Relaxed structures from a DFT study of the gas-phase ligand exchange SiH2Br2 + AlH3 → SiH3Br + AlH2Br

They can include metastable forms and fragments. Learned potentials proposed many of the starting structures.

The products' complex (1 Al, 2 Br, 5 H and 1 Si atoms, singlet), relaxed in ωB97X-D3(BJ):
9
pbc="F F F"
Br 2.011 -0.268 1.26
Si -0.211 -0.851 -1.443
H 1.198 -0.983 -1.848
H -1.132 -1.055 -2.581
Br -0.548 1.316 -0.869
Al 0.106 0.951 1.644
H 0.308 2.464 2.042
H -0.59 -1.654 -0.268
H -1.142 0.079 2.064

The reactants' complex (1 Al, 2 Br, 5 H and 1 Si atoms, singlet), relaxed in ωB97X-D3(BJ):
9
pbc="F F F"
Br 1.4 0.69 0.629
Si 0.452 -1.349 0.469
H -0.811 -1.335 1.215
H 0.415 -1.738 -0.945
Br 1.851 -2.695 1.514
Al -0.708 1.6 -0.655
H -0.005 2.226 -1.931
H -1.346 2.506 0.479
H -1.248 0.094 -0.776
